DFT results

1. gaseous InH2(OEt), name: ethoxodihydridoindium: binary-encounter-Bethe (BEB) theory on Hartree-Fock orbitals with an ωB97M-V threshold (remark: not checked against measurements) peak total electron-impact ionisation cross-section 12.1 Å², electron kinetic energy at the ionisation cross-section peak (E<sub>peak</sub>) 79 eV
2. gaseous SnBr2, name: tin dibromide: binary-encounter-Bethe (BEB) theory on Hartree-Fock orbitals with an ωB97M-V threshold (remark: not checked against measurements) peak total electron-impact ionisation cross-section 12.2 Å², electron kinetic energy at the ionisation cross-section peak (E<sub>peak</sub>) 57 eV
3. gaseous ZrCl(OMe)2, name: chlorodimethoxozirconium: binary-encounter-Bethe (BEB) theory on Hartree-Fock orbitals with an ωB97M-V threshold (remark: not checked against measurements; Hartree-Fock's electronic state may differ from DFT's) peak total electron-impact ionisation cross-section 15.9 Å², electron kinetic energy at the ionisation cross-section peak (E<sub>peak</sub>) 79 eV
4. gaseous InMe2Cl, name: chlorodimethylindium: binary-encounter-Bethe (BEB) theory on Hartree-Fock orbitals with an ωB97M-V threshold (remark: not checked against measurements) peak total electron-impact ionisation cross-section 13.1 Å², electron kinetic energy at the ionisation cross-section peak (E<sub>peak</sub>) 73 eV
5. gaseous AuMe(CNMe), name: methyl(methyl isocyanide)gold: binary-encounter-Bethe (BEB) theory on Hartree-Fock orbitals with an ωB97M-V threshold (remark: not checked against measurements; Hartree-Fock's electronic state may differ from DFT's) peak total electron-impact ionisation cross-section 15.2 Å², electron kinetic energy at the ionisation cross-section peak (E<sub>peak</sub>) 78 eV
6. gaseous GeH2I2, name: diiodogermane: binary-encounter-Bethe (BEB) theory on Hartree-Fock orbitals with an ωB97M-V threshold (remark: not checked against measurements) peak total electron-impact ionisation cross-section 14.5 Å², electron kinetic energy at the ionisation cross-section peak (E<sub>peak</sub>) 54 eV
7. gaseous IrCp(CO)(NH3), name: ammine(carbonyl)(cyclopentadienyl)iridium: binary-encounter-Bethe (BEB) theory on Hartree-Fock orbitals with an ωB97M-V threshold (remark: not checked against measurements; Hartree-Fock's electronic state may differ from DFT's) peak total electron-impact ionisation cross-section 23.6 Å², electron kinetic energy at the ionisation cross-section peak (E<sub>peak</sub>) 75 eV
8. gaseous La(iPrCp)2, name: bis(isopropylcyclopentadienyl)lanthanum: binary-encounter-Bethe (BEB) theory on Hartree-Fock orbitals with an ωB97M-V threshold (remark: not checked against measurements; Hartree-Fock's electronic state may differ from DFT's) peak total electron-impact ionisation cross-section 42.7 Å², electron kinetic energy at the ionisation cross-section peak (E<sub>peak</sub>) 70 eV
9. gaseous CF3CHFCHF2, name: 1,1,1,2,3,3-hexafluoropropane: binary-encounter-Bethe (BEB) theory on Hartree-Fock orbitals with an ωB97M-V threshold (remark: its ionization threshold is unsure) peak total electron-impact ionisation cross-section 10.2 Å²
10. gaseous Si(NHtBu), name: (tert-butylamido)silicon: binary-encounter-Bethe (BEB) theory on Hartree-Fock orbitals with an ωB97M-V threshold (remark: not checked against measurements) peak total electron-impact ionisation cross-section 16.5 Å², electron kinetic energy at the ionisation cross-section peak (E<sub>peak</sub>) 68 eV
11. gaseous NH2, name: amino radical: binary-encounter-Bethe (BEB) theory on Hartree-Fock orbitals with an ωB97M-V threshold (remark: not checked against measurements) peak total electron-impact ionisation cross-section 2.49 Å², electron kinetic energy at the ionisation cross-section peak (E<sub>peak</sub>) 84 eV
12. gaseous SnMe3Br, name: bromotrimethyltin: binary-encounter-Bethe (BEB) theory on Hartree-Fock orbitals with an ωB97M-V threshold (remark: not checked against measurements) peak total electron-impact ionisation cross-section 16.9 Å², electron kinetic energy at the ionisation cross-section peak (E<sub>peak</sub>) 66 eV
13. gaseous Ti(OiPr)4, name: tetraisopropoxotitanium (TTIP): binary-encounter-Bethe (BEB) theory on Hartree-Fock orbitals with an ωB97M-V threshold (remark: not checked against measurements; Hartree-Fock's electronic state may differ from DFT's) peak total electron-impact ionisation cross-section 39.6 Å², electron kinetic energy at the ionisation cross-section peak (E<sub>peak</sub>) 82 eV
14. gaseous SnCl4(OH2), name: aquatetrachlorotin: binary-encounter-Bethe (BEB) theory on Hartree-Fock orbitals with an ωB97M-V threshold (remark: not checked against measurements) peak total electron-impact ionisation cross-section 17.3 Å², electron kinetic energy at the ionisation cross-section peak (E<sub>peak</sub>) 72 eV
15. gaseous Mg(NH2)(NEt2), name: amido(diethylamido)magnesium: binary-encounter-Bethe (BEB) theory on Hartree-Fock orbitals with an ωB97M-V threshold (remark: not checked against measurements) peak total electron-impact ionisation cross-section 18.7 Å², electron kinetic energy at the ionisation cross-section peak (E<sub>peak</sub>) 72 eV
16. gaseous Se(iPr), name: isopropylselenium: binary-encounter-Bethe (BEB) theory on Hartree-Fock orbitals with an ωB97M-V threshold (remark: not checked against measurements) peak total electron-impact ionisation cross-section 12.1 Å², electron kinetic energy at the ionisation cross-section peak (E<sub>peak</sub>) 68 eV